Computed values

MoWP₃N (space group Cm, #8) / TPSS (remark: doubtful: it includes the strain energy of another functional's geometry) / formation energy from the elements -0.3 eV per atom
InAu (space group R-3m, #166) / r2SCAN+rVV10 (remark: doubtful: it relaxed to a cell whose proportions differ from the given one's by over 8%) / formation energy from the elements -0.2 eV per atom [lab value: InAu (phase not stated): formation enthalpy -10.8 kcal/mol (298.15 K)]
LiBiHf2O6 (space group R3) / r2SCAN meta-GGA (remark: doubtful: it includes the strain energy of another functional's geometry) / formation energy from the elements -3.0 eV per atom
Pb2Ge3Si7 (space group Cm) / TPSS (remark: doubtful: it includes the strain energy of another functional's geometry) / formation energy from the elements 0.2 eV per atom
InB3N4 (space group Imm2) / PET-MAD-S 1.6+D3(BJ) (machine-learned potential) / formation energy from the elements -0.2 eV per atom
Ge₂SbScTe₅ (space group P3m1, #156) / GGA-PBE (remark: doubtful: it includes the strain energy of another functional's geometry) / formation energy from the elements -0.4 eV per atom
Sn₇ZnV₁₀ (space group P-31m, #162) / GGA-PBE / formation energy from the elements 0.1 eV per atom
AlInO₃ (space group R32, #155) / GGA-PBEsol / formation energy from the elements -2.3 eV per atom
Ga₂HgBa₂O₆ (space group R-3m, #166) / GGA-PBEsol / formation energy from the elements -1.8 eV per atom
CuAl3 (space group P-3m1) / GGA-PBE / formation energy from the elements 0.0 eV per atom
TiScLu₂O₆ (space group I4/m, #87) / MACE-MPA-0 (machine-learned potential) / formation energy from the elements -3.4 eV per atom
ordered AgCl₀.₅Br₀.₅ (space group Fd-3m, #227) / DFT-LDA (remark: doubtful: it includes the strain energy of another functional's geometry) / formation energy from the elements -0.4 eV per atom